An O atom (bonded to 1 Ga and 3 Zn; 3.51 Å from the defect) at an O vacancy (charge +2; the missing O was bonded to 1 In, 1 Ga and 1 Zn; nearest metals Zn at 2.2 Å, Ga at 2.5 Å, In at 2.7 Å, Ga at 3.2 Å and In at 3.4 Å) in amorphous InGaZnO4 (cooled at 3 K/ps) was studied in HSE06 on r2SCAN geometries (remark: such values missed their lab check; a learned potential made the glass), where its NQCC C_Q for ¹⁷O equals 1.59 MHz.